{"compound": "tetragonal Y₂NiBi₄", "space_group": "P4̄m2, No. 115", "method": "r2SCAN+rVV10", "crystal density [g/cm^3]": 9.54, "cohesive energy per atom [eV per atom]": 4.02, "total DOS at the Fermi energy [per eV per atom]": 0.428}
{"compound": "tetragonal Ba₄Sb₂S", "space_group": "I4̄2d, No. 122", "method": "r2SCAN+rVV10", "crystal density [g/cm^3]": 5.15, "formation energy ΔE_cp relative to the most competing phases [meV/atom]": 29, "cohesive energy per atom [eV per atom]": 4.12}
{"compound": "triclinic ordered BiTe₀.₅Se₂.₅", "space_group": "P1, No. 1", "method": "r2SCAN+rVV10", "crystal density [g/cm^3]": 6.60, "formation energy ΔE_cp relative to the most competing phases [meV/atom]": 23, "cohesive energy per atom [eV per atom]": 2.89}
{"compound": "orthorhombic Pt₂GaB₂", "space_group": "Cmmm, No. 65", "method": "r2SCAN", "crystal density [g/cm^3]": 12.62, "formation energy ΔE_cp relative to the most competing phases [meV/atom]": 320, "cohesive energy per atom [eV per atom]": 5.37, "total DOS at the Fermi energy [per eV per atom]": 0.28}
{"compound": "rhombohedral MgCoCuZn₂As₃", "space_group": "R3̄m, No. 166", "method": "r2SCAN+rVV10", "crystal density [g/cm^3]": 6.17, "cohesive energy per atom [eV per atom]": 3.18, "total DOS at the Fermi energy [per eV per atom]": 0.182}
{"compound": "monoclinic Sr₂VO₄F", "space_group": "C2/c, No. 15", "method": "r2SCAN", "crystal density [g/cm^3]": 4.11, "formation energy ΔE_cp relative to the most competing phases [meV/atom]": 46, "cohesive energy per atom [eV per atom]": 5.87}
{"compound": "monoclinic InVTe₃", "space_group": "P2₁/m, No. 11", "method": "r2SCAN+rVV10", "crystal density [g/cm^3]": 6.09, "formation energy ΔE_cp relative to the most competing phases [meV/atom]": 22, "cohesive energy per atom [eV per atom]": 3.50}
{"compound": "tetragonal ScInHfS₅", "space_group": "I4₁md, No. 109", "method": "r2SCAN+rVV10", "crystal density [g/cm^3]": 4.49, "formation energy ΔE_cp relative to the most competing phases [meV/atom]": 35, "cohesive energy per atom [eV per atom]": 5.19}
{"compound": "orthorhombic Mg₃InN₃", "space_group": "Ima2, No. 46", "method": "r2SCAN", "crystal density [g/cm^3]": 4.20, "formation energy ΔE_cp relative to the most competing phases [meV/atom]": 23, "cohesive energy per atom [eV per atom]": 3.79}
{"compound": "monoclinic KTiTe₂", "space_group": "Cm, No. 8", "method": "r2SCAN+rVV10", "crystal density [g/cm^3]": 4.79, "formation energy ΔE_cp relative to the most competing phases [meV/atom]": 4, "cohesive energy per atom [eV per atom]": 3.75}
{"compound": "Hf2Mn3Si", "space_group": "P63/mmc", "method": "r2SCAN", "crystal density [g/cm^3]": 10.11, "formation energy ΔE_cp relative to the most competing phases [meV/atom]": 49, "cohesive energy per atom [eV per atom]": 4.92, "total DOS at the Fermi energy [per eV per atom]": 0.65}
{"compound": "Er2Mn2Fe15", "space_group": "R-3m", "method": "r2SCAN", "crystal density [g/cm^3]": 8.12, "formation energy ΔE_cp relative to the most competing phases [meV/atom]": 56, "total DOS at the Fermi energy [per eV per atom]": 0.71}